DFT results

crystal	symmetry	case	functional	remark	result
Ag2TeS	Cmc21	(110) surface, 12.2 Å film	vdW-DF3-opt1	-	work function 4.6 eV
HfPdIn	P31m	Hg_In center, substituted fraction x = 1/9	OFR2	doubtful: it includes the strain energy of another functional's geometry	energy of substitution 0.3 eV
MgNi2P2	I4/mmm	(1 0 0) face, 7.6 Å thick film	r2SCAN meta-GGA	-	work function 4.5 eV
MoReS3Se	Cm	neutral Mo_Re center (next to 6 S), pure-element reservoirs, 24-atom supercell	rVV10	-	E_f -1.7 eV
MnNi2Ga3	P4/mmm	(1 1 0) face, 3.9 Å thick film	r2SCAN meta-GGA	doubtful	magnetization M 0.6 μB/atom
Ti2NiSi2	P4/mbm	-	r2SCAN meta-GGA	-	stiffness matrix element C33 254.8 GPa; stiffness matrix element C44 137.0 GPa; Poisson's ratio (Voigt–Reuss–Hill average) 0.234; vL (polycrystal) 7.910 km/s; transverse acoustic velocity vT in polycrystalline form 4.660 km/s; θD from the mean sound velocity 642.0 K
NbRhPt3	-	thin film exposing the (001) face, ~8 Å thick ({110} of the parent tetragonal lattice)	r2SCAN meta-GGA	-	density of electronic states g(E) within roughly 0.2 eV on either side of the Fermi level 0.760 states/eV per atom
InGa2Sb3	Cmc21	-	MACE-MPA-0 (machine-learned potential)	-	formation enthalpy -0.1 eV per atom